Computed values

With HSE06, we obtain for MgGa2Se3Te (P1, #1) (ordered P1 structure with 42% unlike-atom pairs) a calculated E_gap of 2.24 eV.
With HSE06, we obtain for LaY2O4 (Cmcm, #63) (in the unit cell of LaSc2O4) a calculated E_gap of 0.00 eV.
With HSE06+D3(BJ), we obtain for Au4Ga4Se7Te (P3m1, #156) (in the unit cell of In4Ga4Se7Te) a calculated E_gap of 0.00 eV.
With HSE06, we obtain for HfAgGe2 (P4/nmm, #129) a calculated E_gap of 0.00 eV.